Compound & Symmetry & Theory & Result \\
\hline
Ag2SiP2 & I-42d & r2SCAN+rVV10 & calculated smallest direct band-gap energy E_g,dir 0.28 eV \\
KGeBr3 & R3c & r2SCAN+rVV10 & calculated smallest direct band-gap energy E_g,dir 1.95 eV \\
Ca3AsI3 & Pm-3m & HSE06+D3 & calculated smallest direct band-gap energy E_g,dir 1.99 eV; density ρ 4.20 g/cm3; decomposition energy (negative if stable) 91 meV/atom \\
KNaV2O6 & C2/c & HSE06 & calculated smallest direct band-gap energy E_g,dir 4.87 eV \\
Li2NH & Pmmn & r2SCAN+D3 & calculated smallest direct band-gap energy E_g,dir 3.64 eV \\
BiAuS2 & Fd-3m & HSE06 & calculated smallest direct band-gap energy E_g,dir 1.36 eV \\
brannerite-type CdV2O6 & C2/m & HSE06 & calculated smallest direct band-gap energy E_g,dir 3.68 eV \\
LiYPtSn & F-43m & r2SCAN & calculated smallest direct band-gap energy E_g,dir 1.45 eV \\
RbTlI2 & P4/mmm & HSE06 & calculated smallest direct band-gap energy E_g,dir 3.04 eV \\
Zn2GeSe2S2 & Fmm2 & HSE06 & calculated smallest direct band-gap energy E_g,dir 3.05 eV \\
I3Cl & Pmmn & HSE06 & calculated smallest direct band-gap energy E_g,dir 2.14 eV \\
SnGeS2 & Pmn2_1 & HSE06 & calculated smallest direct band-gap energy E_g,dir 1.63 eV \\
CaZrF6 & P2_1/m & HSE06 & calculated smallest direct band-gap energy E_g,dir 8.38 eV \\
KCl3·2H2O & P-1 & HSE06 & calculated smallest direct band-gap energy E_g,dir 3.43 eV \\
RbAuBr3 & C2/m & HSE06 & calculated smallest direct band-gap energy E_g,dir 0.94 eV \\
MgAs2P2 & P2_1/c & HSE06 & calculated smallest direct band-gap energy E_g,dir 1.26 eV \\